Calculated properties

At the r²SCAN+rVV10 level, the reaction O-H* + O-P(NMe2)2* → (O)2P(NMe2)* + HNMe2 (later ligand exchange; following O-H* + P(NMe2)3 → O-P(NMe2)2* + HNMe2; the grafted P is bonded to one O of the surface) on OH-covered a-SiO₂ with 4.1 OH sites per nm² (1.45 nm² cell) (remark: one patch of a glass that a learned potential made) shows a H-N distance at the transition state (a bond that the reaction forms) of 1.02 Å, a P-O distance at the transition state (a bond that the reaction forms) of 2.03 Å, a O-H distance at the transition state (a bond that the reaction breaks) of 2.32 Å and a P-N distance at the transition state (a bond that the reaction breaks) of 2.72 Å.